r²SCAN+rVV10 shifted to the HSE06 gap run on CsRbS (P4/nmm, no. 129) finished: refractive index in the long-wavelength limit = 1.83, electronic dielectric constant = 3.35, refractive index at 589 nm = 1.91, long-wavelength birefringence = 0.004, refractive-index anisotropy at 589 nm = 0.006, Abbe no. = 13